{"formula": "ZnLaSi", "sg": "P-6m2, #187", "xc": "r2SCAN", "magnetization M [μB per atom]": 0.00}
{"formula": "Tc2Mo2C", "sg": "R-3m, #166", "xc": "r2SCAN", "magnetization M [μB per atom]": 0.00}
{"formula": "Pb2LiTeO6", "sg": "R-3, #148", "xc": "r2SCAN", "magnetization M [μB per atom]": 0.00}
{"formula": "BiMg3N", "sg": "P6_3/mmc, #194", "xc": "r2SCAN", "magnetization M [μB per atom]": 0.00}
{"formula": "Pt3Cs2Se4", "sg": "Fmmm, #69", "xc": "r²SCAN+rVV10", "magnetization M [μB per atom]": 0.00}
{"formula": "NbNOF6", "sg": "R3, #146", "xc": "r²SCAN+rVV10", "magnetization M [μB per atom]": 0.00}
{"formula": "HgNbHf2B4", "sg": "P3m1, #156", "xc": "r2SCAN", "magnetization M [μB per atom]": 0.00}
{"formula": "GaIn2Mg5", "sg": "I4/mcm, #140", "xc": "LDA", "magnetization M [μB per atom]": 0.00}
{"formula": "c-BN", "xc": "r2SCAN", "magnetization M [μB per atom]": 0.00}
{"formula": "Al6NbZr", "sg": "Fm-3m, #225", "xc": "r2SCAN", "magnetization M [μB per atom]": 0.00}
{"formula": "rhombohedral GeSe", "sg": "R3m", "xc": "r²SCAN+rVV10", "magnetization M [μB per atom]": 0.00}
{"formula": "NiY3LaTe4", "sg": "R3m, #160", "xc": "r2SCAN", "magnetization M [μB per atom]": 0.00}